H2O* + O* → 2 OH* on the Al/Rh-terminated RhAl(110) surface was studied in optB88-vdW//rev-vdW-DF2 (remark: not checked against measurements), where its reaction energy (each species adsorbed separately) equals -0.24 eV.
The reaction GeH4(g) → GeH3* + H* (dissociative adsorption) at two neighbouring rebonded atoms at a step's foot (bare Si and bare Si) on clean Si(001)-(2×1) surface with rebonded SB step edges (surface cell area 4.73 nm²) was studied in r2SCAN+rVV10 (remark: a structure isn't fully relaxed; the steps were kept buckled, though a level form with spins is lower in some methods), where its length of the new Ge-Si bond in the product equals 2.37 Å and its length of the new H-Si bond in the product equals 1.49 Å.
Within r²SCAN, an O atom (bonded to 3 Ga; 2.28 Å from the defect) at an O vacancy holding one H (charge -1; as H on metal; the missing O was bonded to 3 Ga; nearest metals Ga at 1.7 Å, Ga at 1.8 Å, Ga at 2.5 Å, Ga at 3.0 Å and Ga at 3.7 Å) in non-crystalline Ga2O3 (remark: such values missed their lab check; a learned potential made the glass; metals trap two of the electrons, and in HSE06 such forms are almost never as stable as charge +1) is found to have a quadrupole coupling C_Q of ¹⁷O of 5.30 MHz and a field-gradient asymmetry η of 0.83.
Within r2SCAN+rVV10, Zn/Hf co-substituted wurtzite GaN with cation-site fractions of 16.7% Zn and 16.7% Hf ((0001) layer biaxially strained by -2%, one Ga32Zn8Hf8N48 quasirandom cell, no configurational averaging) is found to have a density of 7.176 g/cm³, an effective polar phonon frequency (perpendicular to c) of 540 cm-1 and an effective polar phonon frequency (along c) of 493 cm-1.
Within r²SCAN, F_O in amorphous In-Zn oxide (In:Zn = 1:1) (charge +1, as a fluoride ion, with F bonded to Zn at 2.00 Å, In at 2.12 Å, Zn at 2.24 Å) (remark: a learned potential made the glass) is found to have a highest harmonic wavenumber of the defect's atoms, with the host held of 414 cm-1 and a Bader charge of that F of -0.78 e.
Within HSE06 (partly with r2SCAN force constants) + T-matrix and Boltzmann transport, an iron-on-silicon substitution (Fe_Si) in beta-silicon nitride (orientation-averaged, defect charge -1, spin moment 5 μB, concentration 1·10²⁰ cm⁻³, neglecting scattering by free electrons and holes) (remark: the same calculation in r2SCAN missed its lab check on dopants that give free carriers; the defect's scattering is probably a little low; leaves out scattering by the defect's spin or reorientation; this method makes the pure crystal's conductivity far too high) is found to have an added thermal resistivity at 300 K of 5.7 m K/kW.
the gas-phase reaction LiI → Li + I was studied in a collision-limit estimate on ωB97M(2)//PBE0-D3(BJ) (remark: not checked against measurements), where its log10 of an upper bound on the high-pressure rate constant in s⁻¹ (200 °C) equals -22.5, its log10 of an upper bound on the high-pressure rate constant in s⁻¹ (300 °C) equals -16.0 and its log10 of an upper bound on the high-pressure rate constant in s⁻¹ (400 °C) equals -11.4.
Within harmonic transition-state theory on RPBE//rev-vdW-DF2, the reaction Ru(cymene)(chd)* → Ru(cyclo[CH2CHCHCHCHCH])(cymene)* + H* on Ru(0001) (chd: 1,3-cyclohexadiene, cymene: p-cymene) is found to have a log10 of the backward rate constant in s⁻¹ (300 °C, per site at unit coverages) of 0.7 and a log10 of the reaction probability per collision from the gas (300 °C) of -14.6.
Within PBEsol ΔSCF on r2SCAN+rVV10 geometries, an O atom (bonded to C; one of 3 alike) of intact adsorbed dicobalt hexacarbonyl tert-butylacetylene on pristine RuAl (110) facet (areal coverage of 1.00 per square nanometer) (remark: not checked against measurements; at best metastable, as a reacted form is lower) is found to have a core-level O 1s binding-energy shift (relative to O bonded to C in gaseous CCTBA, after adding the adsorbate-free surface's work function) of -1.83 eV.
single Ta atom on freestanding pristine monolayer GaS was studied in RPBE on r2SCAN+rVV10 geometries (remark: the same calculation in r2SCAN+rVV10 missed its lab check; a lower state that displaces an atom of the sheet isn't counted), where its binding energy (at its deepest site, against the free atom, positive if bound) equals 3.51 eV.
A carbon–vacancy defect pair (C_Al–V_Al) in alpha-aluminum oxide (charge +3, spin 5/2, about C1 symmetry, nucleus: Al with 6 O at 1.91 to 1.93 Å, part of the defect, 3.69 Å from the atom with the most spin) was studied in HSE06 (remark: the isotropic part lacks core polarization), where its principal ²⁷Al hyperfine value (smallest in size) equals 0.09 MHz, its principal ²⁷Al hyperfine value (middle in size) equals -0.49 MHz and its principal ²⁷Al hyperfine value (largest in size) equals -0.50 MHz.
Within HISS, an iridium-on-gallium substitution (Ir_Ga) in InGaZnO4 (IGZO) (space group P2/m, #10) (cation-ordered structure, total magnetic moment 1 μB for q = +3 and 0 μB for q = +2) (remark: such values missed their lab check) is found to have an emission width at 0 K (electron capture at charge +3) of 0.50 eV.